BEEF-vdW run on ScIrFeGa [F-43m] finished: elastic Debye temperature θ_D = 338.1 K
DFT-PBEsol run on K2Li2ThO4 [C2/m] finished: elastic Debye temperature θ_D = 300.7 K
DFT-PBEsol run on BaPbTe2 [R-3m] finished: elastic Debye temperature θ_D = 170.6 K
DFT-PBEsol run on MgIn2SnN4 [I-42m] finished: elastic Debye temperature θ_D = 412.4 K